Calculated properties

Calculations on Ni1 Ru1 Ta1 Zn1 (space group No. 216) with SevenNet-l3i5 (machine-learned potential) (remark: without LO-TO splitting) yield a highest optical phonon frequency at Γ of 188 1/cm.
Calculations on Nb1 Pt3 (space group No. 123) with optB88-vdW yield an electronic density of states near the Fermi level (within about 0.2 eV) of 0.772 states/eV per atom and an avg. Fermi velocity vF of 5.804 10⁵ m/s.
Calculations on Ca1 O8 Sr1 W2 (space group No. 82) with AM05 (remark: doubtful) yield a conduction-band effective mass of 3.11 m_0.
With HSE06, we obtain for ScCo2Pb (space group Fm-3m) (remark: doubtful; without LO-TO splitting) a highest optical phonon frequency at Γ of 238 1/cm.
Calculations on B2 N1 P1 (space group No. 122) ((001) in-plane biaxial strain of -1.2%) with B3PW91 yield a theoretical lowest direct bandgap of 3.939 eV.
With PET-OMat-S (machine-learned potential), we obtain for half-Heusler ZrNiGe ((001) in-plane biaxial strain of -1.5%) (remark: without LO-TO splitting) a highest optical phonon frequency at Γ of 255 1/cm.
Calculations on Mo1 P4 Ta2 Ti1 (space group No. 25) with r2SCAN yield a volume of 15.3 Å3/atom.
With DD-RSH-CAM, we obtain for KLiSn2Br6 (space group R3) a theoretical lowest direct bandgap of 4.073 eV.
Calculations on N1 Sn1 Ti2 (space group No. 166) with LDA yield a theoretical Eg of 0.00 eV.
Calculations on Cu1 In2 (space group No. 166) with PBEsol (remark: without LO-TO splitting) yield a highest optical phonon frequency at Γ of 168 1/cm.
Calculations on Al1 Ga1 La1 Y1 (space group No. 38) with HSE06 yield a formation energy from the elements of -0.61 eV per atom.
With r2SCAN, we obtain for Cd7 Mg1 S1 Se7 (space group No. 156) a volume of 28.1 Å3/atom.
With Stillinger-Weber (force field), we obtain for Cd1 Te7 Zn6 (space group No. 160) a stiffness matrix element C44 of 17.69 GPa, a Poisson's ratio (Voigt–Reuss–Hill average) of 0.323, a longitudinal wave speed cL in a polycrystal of 3.686 km s⁻¹, a S-wave velocity of the polycrystalline material of 1.886 km s⁻¹ and a θD from the mean sound velocity of 204.4 K.
With PET-MAD-S 1.6 (machine-learned potential), we obtain for Ag1 Po1 Rb1 (space group No. 129) a stiffness matrix element C44 of 7.55 GPa, a Poisson's ratio (Voigt–Reuss–Hill average) of 0.301, a longitudinal wave speed cL in a polycrystal of 2.330 km s⁻¹, a S-wave velocity of the polycrystalline material of 1.243 km s⁻¹ and a θD from the mean sound velocity of 126.4 K.
Calculations on S2 Te1 (space group No. 5) (ε_biax = +3.6% in the (100) plane, all other strains zero) with HSE06+D3(BJ) yield a theoretical Eg of 1.72 eV.
Calculations on Al1 As1 La1 P1 (space group No. 160) with HSE06 yield a formation energy from the elements of -0.83 eV per atom.
Calculations on Nb7Pt (space group I4/mmm) with PBEsol yield a bulk elastic modulus of 202 GPa.
Calculations on At4 La3 Se3 Te1 Y1 (space group No. 8) with rVV10 (remark: doubtful) yield a conduction-band effective mass of 2.27 m_0.
With r2SCAN, we obtain for ScMo2Al4 (space group I4/mmm) a theoretical Eg of 0.00 eV.
With HSE06, we obtain for Hg1 Mg1 S4 Zn2 (space group No. 160) ((0001) in-plane biaxial strain of +2.4%) a theoretical lowest direct bandgap of 1.919 eV, an E_strained − E_unstrained of 9.156 meV atom⁻¹ and a mean in-plane stress σ∥ (positive = tensile) of 2.704 GPa.
With r2SCAN, we obtain for ordered Ge0.75Si0.25O2 (space group No. 47) a frequency of the lowest Γ-point optical mode (negative values denote imaginary frequencies) of 148.6 1/cm, a mean phonon thermal conductivity κph at a temperature of 300 K of 37.63 W/(m·K) and a mean phonon thermal conductivity κph at 300 K, excluding phonon-isotope scattering of 39.41 W/(m·K).
With PBEsol, we obtain for Ca3 S1 Se2 (space group No. 164) (at p = 1 GPa) a volume of 23.9 Å3/atom.
Calculations on Bi1 P1 Sc2 (space group No. 194) ((11-20) in-plane biaxial strain of +0.5%) with r2SCAN yield a cell length a of 3.934 Å, a cell length c of 13.64 Å, a density of 6.023 g/cm3, an avg. NN distance rNN of 2.759 Å, a d_min(Bi–first shell) of 3.007 Å and a largest Bi–ligand distance in the first coordination shell of 3.009 Å.
Calculations on Ge7 Si4 Sn1 (space group No. 1) ((001) in-plane biaxial strain of -1.6%) with r2SCAN yield a frequency of the lowest Γ-point optical mode (negative values denote imaginary frequencies) of 67.80 1/cm.
With r2SCAN, we obtain for Ge1 Hg1 Li2 S2 Te2 (space group No. 5) a theoretical Eg of 1.32 eV.
With r2SCAN, we obtain for In1 Pt1 Zn1 (space group No. 216) a theoretical Eg of 0.00 eV.
Calculations on Mo1 Sn1 Ti2 (space group No. 123) with r2SCAN yield an electronic density of states near the Fermi level (within about 0.2 eV) of 0.575 states/eV per atom, an avg. Fermi velocity vF of 3.306 10⁵ m/s, an isotropically averaged Drude plasma energy of 3.377 eV, a basal-plane Drude plasma energy ħω_p of 3.236 eV, a c-axis Drude plasma frequency of 3.644 eV and an orientationally averaged ρλ figure of merit of 17.44 10⁻¹⁶ Ω m².
Calculations on ordered GaSe0.5S0.5 (space group No. 156) with rVV10 yield a volume of 24.0 Å3/atom.
With HSE06, we obtain for ordered Ni2Ge0.5Si0.5 (space group No. 123) a frequency of the lowest Γ-point optical mode (negative values denote imaginary frequencies) of 142.7 1/cm.
Calculations on Cl4 Rb2 Zn1 (space group No. 139) with PET-MAD-S 1.6 (machine-learned potential) yield a formation energy from the elements of -1.90 eV per atom.
Calculations on In1 Na5 O4 (space group No. 10) with HSE06 yield a theoretical lowest direct bandgap of 3.006 eV.
With r2SCAN, we obtain for Ag1 Ba1 La1 S3 (space group No. 63) (ε_[001] = +1.5%, uniaxial) (remark: without LO-TO splitting) a highest optical phonon frequency at Γ of 265 1/cm.